Computed values

Formula  Space group  Functional  Result
monoclinic HfRhY  C2/m  r²SCAN  bare plasma frequency ωpl 2.60 eV; √⟨v_F²⟩ 3.11 ×10⁵ m/s; ρ0 × λ 24.3 ×10⁻¹⁶ Ω m²; ωp,min 2.03 eV; ħω_p (max) 3.34 eV; product of resistivity and electron mean free path along the most favourable axis 15.8 ×10⁻¹⁶ Ω m²
tetragonal Al₃Co₂Fe  P4/mmm  r²SCAN  bare plasma frequency ωpl 3.28 eV; √⟨v_F²⟩ 4.74 ×10⁵ m/s; ρ0 × λ 22.6 ×10⁻¹⁶ Ω m²; ωp,min 3.13 eV; ħω_p (max) 3.55 eV; product of resistivity and electron mean free path along the most favourable axis 22.0 ×10⁻¹⁶ Ω m²
monoclinic Nb₂PtTe₆  C2/m  r2SCAN+rVV10  bare plasma frequency ωpl 2.05 eV; √⟨v_F²⟩ 4.56 ×10⁵ m/s; ρ0 × λ 57.3 ×10⁻¹⁶ Ω m²; ωp,min 0.69 eV; ħω_p (max) 3.13 eV; product of resistivity and electron mean free path along the most favourable axis 26.5 ×10⁻¹⁶ Ω m²
cubic AuMgPdSn  F4̄3m  r²SCAN  bare plasma frequency ωpl 6.61 eV; √⟨v_F²⟩ 10.8 ×10⁵ m/s; ρ0 × λ 12.3 ×10⁻¹⁶ Ω m²